First-principles data

formula & functional & remark & dissociation energy at 0 K [eV] \\
\hline
the gas-phase dissociation Ti(NEtMe)2 → Ti(NEtMe) + NEtMe & B2GP-PLYP-D3(BJ)//ωB97X-D3(BJ) & not checked against measurements; a ground state's spin is unsure & 3.65 \\